DFT results

## Ca2ZnSb2 (space group Ibam)
r2SCAN+rVV10 results
mean phonon frequency: 129 cm^-1
Debye characteristic temperature from the first moment of the phonon spectrum: 247 K
width of the widest forbidden frequency range between phonon bands: 0 cm^-1
zero-point vibrational energy: 24.0 meV/atom
constant-volume specific heat capacity at 298 K: 0.309 J g⁻¹ K⁻¹

## SrNb5O8 (space group P4/m)
r²SCAN results
Sr-projected mean phonon frequency: 78 cm^-1
Nb-projected mean phonon frequency: 230 cm^-1
O-projected mean phonon frequency: 427 cm^-1

## Ni(O2)F (space group C2221)
r2SCAN+U results
mean phonon frequency: 370 cm^-1
Debye characteristic temperature from the first moment of the phonon spectrum: 710 K
width of the widest forbidden frequency range between phonon bands: 406 cm^-1
zero-point vibrational energy: 68.8 meV/atom
constant-volume specific heat capacity at 298 K: 0.692 J g⁻¹ K⁻¹

## Ag2GaAlO4 (space group I-4)
r²SCAN results
Ag-projected mean phonon frequency: 73 cm^-1
Ga-projected mean phonon frequency: 246 cm^-1
Al-projected mean phonon frequency: 465 cm^-1
O-projected mean phonon frequency: 453 cm^-1

## NiSb2F12 (space group P-1)
r2SCAN+U+rVV10 results
Ni-projected mean phonon frequency: 227 cm^-1
Sb-projected mean phonon frequency: 246 cm^-1
F-projected mean phonon frequency: 334 cm^-1

## ZnCo2F6 (space group P-31m)
r2SCAN+U results
Zn-projected mean phonon frequency: 182 cm^-1
Co-projected mean phonon frequency: 220 cm^-1
F-projected mean phonon frequency: 297 cm^-1

## SrCu4Sn2 (space group I4/mcm)
r²SCAN results
Sr-projected mean phonon frequency: 106 cm^-1
Cu-projected mean phonon frequency: 133 cm^-1
Sn-projected mean phonon frequency: 122 cm^-1

## Ba2U2O7 (space group Imma)
r2SCAN+U results
Ba-projected mean phonon frequency: 92 cm^-1
U-projected mean phonon frequency: 151 cm^-1
O-projected mean phonon frequency: 345 cm^-1

## C15 PrNi2
r²SCAN results
Pr-projected mean phonon frequency: 104 cm^-1
Ni-projected mean phonon frequency: 154 cm^-1

## Cs2NaMnF6 (space group I4/mmm)
r2SCAN+U results
Cs-projected mean phonon frequency: 78 cm^-1
Na-projected mean phonon frequency: 160 cm^-1
Mn-projected mean phonon frequency: 295 cm^-1
F-projected mean phonon frequency: 248 cm^-1

## Sr2LaIrO6 (space group R-3)
r²SCAN results
Sr-projected mean phonon frequency: 117 cm^-1
La-projected mean phonon frequency: 144 cm^-1
Ir-projected mean phonon frequency: 196 cm^-1
O-projected mean phonon frequency: 362 cm^-1

## LuTiO3Cl (space group C2/m)
r²SCAN results
Lu-projected mean phonon frequency: 122 cm^-1
Ti-projected mean phonon frequency: 318 cm^-1
O-projected mean phonon frequency: 447 cm^-1
Cl-projected mean phonon frequency: 177 cm^-1

## VSbO5 (space group C2/c)
r²SCAN results
V-projected mean phonon frequency: 430 cm^-1
Sb-projected mean phonon frequency: 229 cm^-1
O-projected mean phonon frequency: 450 cm^-1

## TiSe (space group Pnma)
r²SCAN results
Ti-projected mean phonon frequency: 215 cm^-1
Se-projected mean phonon frequency: 172 cm^-1

## FeF4 (space group P21/c)
r2SCAN+U+rVV10 results
Fe-projected mean phonon frequency: 328 cm^-1
F-projected mean phonon frequency: 313 cm^-1

## Cs2Mn3S4 (space group Ibam)
r2SCAN+rVV10 results
Cs-projected mean phonon frequency: 63 cm^-1
Mn-projected mean phonon frequency: 174 cm^-1
S-projected mean phonon frequency: 226 cm^-1

## PdS2O7 (palladium(II) disulfate) (space group P21/c)
r²SCAN results
Pd-projected mean phonon frequency: 147 cm^-1
S-projected mean phonon frequency: 662 cm^-1
O-projected mean phonon frequency: 513 cm^-1

## La(CN2)Cl (space group P21/m)
r²SCAN results
La-projected mean phonon frequency: 118 cm^-1
C-projected mean phonon frequency: 862 cm^-1
N-projected mean phonon frequency: 569 cm^-1
Cl-projected mean phonon frequency: 170 cm^-1

## BiFeIn2O6 (space group R3)
r2SCAN+U results
Bi-projected mean phonon frequency: 106 cm^-1
Fe-projected mean phonon frequency: 230 cm^-1
In-projected mean phonon frequency: 169 cm^-1
O-projected mean phonon frequency: 383 cm^-1

## quartz-type boron phosphate
r²SCAN results
B-projected mean phonon frequency: 825 cm^-1
P-projected mean phonon frequency: 671 cm^-1
O-projected mean phonon frequency: 587 cm^-1

## Ca4Ag3F12 (space group Im-3)
r²SCAN results
mean phonon frequency: 206 cm^-1
Debye characteristic temperature from the first moment of the phonon spectrum: 395 K
width of the widest forbidden frequency range between phonon bands: 13 cm^-1
zero-point vibrational energy: 38.3 meV/atom
constant-volume specific heat capacity at 298 K: 0.601 J g⁻¹ K⁻¹

## monoclinic HfO2 (space group P21/c)
r²SCAN results
Hf-projected mean phonon frequency: 170 cm^-1
O-projected mean phonon frequency: 468 cm^-1

## Co2P2O7 (cobalt pyrophosphate) (space group P21/c)
r2SCAN+U results
Co-projected mean phonon frequency: 189 cm^-1
P-projected mean phonon frequency: 646 cm^-1
O-projected mean phonon frequency: 523 cm^-1

## BaAgScS3 (space group P21/m)
r²SCAN results
Ag-projected mean phonon frequency: 91 cm^-1
Ba-projected mean phonon frequency: 84 cm^-1
Sc-projected mean phonon frequency: 193 cm^-1
S-projected mean phonon frequency: 218 cm^-1